Cd4SeSTe2 in No. 82 was studied in WC (remark: doubtful: it includes the strain energy of another functional's geometry), where its energy of mixing from Cd2SeTe and Cd2STe in the I-42d structure equals 0.643 meV/atom.